DFT results

formula & system & theory & remark & E_surf (mean of both faces, relative to the crystal and free H2O at 0 K) [J m⁻²] & total energy referenced to the bulk monoclinic (P21/c) crystal and isolated H2O molecules at T = 0 K [meV per cation] & bulk energy difference ΔE, parent phase minus monoclinic (P21/c) phase [meV per cation] & energy change per cell on H2O uptake, relative to the bare film (negative if favourable) [eV] \\
\hline
unsupported 5-cation-layer (111) slab cleaved from ferroelectric o-HfO2 (Pca21) & polar axis c, with 4 H2O taken up on each face and 1 × (H⁺ taken off on the positive face and H⁺ added on the negative face) per 45 Å² cell & r2SCAN+rVV10 & not checked against measurements & -0.29 & -37.7 & 44.8 & -11.535 \\